Calculated properties

formula & symmetry & system & method & remark & result & experimental value \\
\hline
ordered NaMgSb0.5As0.5 & No. 51 & (110) slab, film 9.0 angstroms in thickness & PBE & - & electron affinity (EA) 3.1 eV & - \\
Na3Au3Sb2 & R-3m & - & PBE & - & ΔEf -0.4 eV atom⁻¹ & - \\
GeBi2Te4 & No. 160 & 2D form, 1-layer & rev-vdW-DF2 & doubtful & electron affinity (EA) 5.0 eV & - \\
Al3PSbAs & No. 8 & - & PET-OMAD-S (machine-learned potential) & - & ΔEf -0.3 eV atom⁻¹ & - \\
InAl2P2As & No. 44 & - & r2SCAN & - & static dielectric constant 11 & - \\
ScHf5 & P-62m & (10-10) surface, 9.5 Å film & r2SCAN & - & DOS near EF (about ±0.2 eV) 0.722 states/eV per atom & - \\
Ti3Nb & No. 139 & (100) slab, film 7.8 angstroms in thickness & PBEsol & - & work function 4.2 eV & - \\
InGa3AlBP6 & No. 1 & - & LDA & doubtful: it includes the strain energy of another functional's geometry & ΔEf -0.3 eV atom⁻¹ & - \\
NbPSe & No. 71 & (001) slab, film 12.4 angstroms in thickness & r2SCAN & - & surface energy 1.1 J/m2 & - \\
ZnSnCTe & No. 160 & - & PBEsol & - & lattice constant a 3.810 angstrom; c 20.11 angstrom; density 6.377 g/cc; average distance from each atom to its closest neighbor 2.207 angstrom; smallest interatomic separation 2.002 angstrom & - \\
ordered TiSe0.5S0.5 & No. 44 & (100) slab, film 6.6 angstroms in thickness & PET-MAD-S 1.6 (machine-learned potential) & - & surface energy 1.4 J/m2 & - \\
ordered InP0.8As0.2 & No. 44 & (100) slab, film 6.4 angstroms in thickness & PBE & - & calculated direct band gap 0.861 eV & - \\
Y2BiO2 & I4/mmm & (101) surface, 11.1 Å film & PBE & - & work function 2.3 eV & - \\
TaVO5 & No. 11 & - & PBE & - & lattice constant a 3.967 angstrom; unit-cell parameter b 3.744 angstrom; c 12.48 angstrom; density 5.586 g/cc; average distance from each atom to its closest neighbor 1.801 angstrom; conventional-cell β 90.11 degrees & - \\
K2PtSi2 & No. 164 & (11-20) slab, film 8.6 angstroms in thickness & r2SCAN & - & ionization potential (IP) 3.6 eV & - \\
NbSiC2 & No. 160 & - & PBEsol & - & softest optical mode frequency at q = 0 (negative if unstable) 137.2 cm⁻¹ & - \\
GeIn2Te4 & No. 160 & 2D form, 1-layer & r²SCAN+rVV10 & - & average distance from each atom to its closest neighbor 2.887 angstrom; separation of the outermost nuclei along the surface normal 10.59 angstrom; lattice constant a 4.193 angstrom & - \\
NbSb2 & No. 12 & (010) slab, film 3.6 angstroms in thickness & WC & doubtful: it includes the strain energy of another functional's geometry & surface energy 1.3 J/m2 & - \\
NiAg & P4/mmm & - & PBEsol & doubtful & DOS near EF (about ±0.4 eV) 1.137 states/eV per atom; DOS spin polarization near EF -38.10 % & - \\
ScNbGa2Sb2 & No. 38 & - & PBE & - & DOS near EF (about ±0.2 eV) 0.327 states/eV per atom & - \\
LuBi & - & (001)-oriented film, slab thickness of about 12 Å & PBEsol & - & work function 4.2 eV & - \\
CaRuO3 & Pnma & (100) surface, 8.3 Å film & PBE & - & net magnetic moment μ 0.3 μB per atom & - \\
ordered Si0.5Ge0.5 & No. 187 & - & r2SCAN & - & calculated maximum gap around the Fermi energy 0.659 eV; calculated electronic gap between occupied and empty levels 0.659 eV & Si0.5Ge0.5 (alloy, amorphous): optical gap 1.43 eV (film, hydrogenated a-Si,Ge:H, about 50 at.% Ge, magnetron sputtered, Tauc plot) \\
ordered W0.125Mo0.875N & No. 25 & neutral N self-interstitial, 32-site supercell & r2SCAN & - & displacement d_max of the most displaced host atom 0.813 angstrom & - \\
Na3MnCPO7 & P21/m & - & optB86b-vdW & - & net magnetic moment μ 0.4 μB per atom & - \\
ordered Ge0.5Si0.5O2 & No. 82 & Al on the Si site, biaxial ε∥ = +2.25% on (001), doping level 1/4 & r2SCAN & - & net magnetic moment of the simulation cell (spin only) 1 μ_B; largest local spin magnetic moment μ_spin 0.190 μ_B & - \\
scotlandite (PbSO3) & - & Tl on the Pb site, 1 out of 6 & PBEsol & - & lattice constant a 4.479 angstrom; unit-cell parameter b 5.358 angstrom; c 6.329 angstrom; mean dopant–neighbour distance over the 9 closest atoms 2.816 angstrom; lattice volume change on a per-atom basis 0.926 % & - \\
PtNiSi2 & No. 26 & (010) slab, film 17.3 angstroms in thickness & r2SCAN & - & surface energy 2.2 J/m2 & - \\
ordered Al2Sn0.5Si0.5O5 & No. 38 & - & PBEsol & - & conduction-band effective mass 0.54 m₀ & - \\
Hf2TiCN2 & No. 156 & neutral Hf antisite on the Ti site (next to 6 N), 36-site supercell & PBE & - & DOS near EF (about ±0.4 eV) 0.279 states/eV per atom & - \\
ordered Hg0.2Zn0.8Se0.1S0.5Te0.4 & No. 160 & - & Stillinger-Weber (force field) & - & mean atomic volume 24 Å³ per atom & - \\
zinc-blende CdO & - & (110) slab, film 9.0 angstroms in thickness & PBEsol & - & ionization potential (IP) 5.8 eV & - \\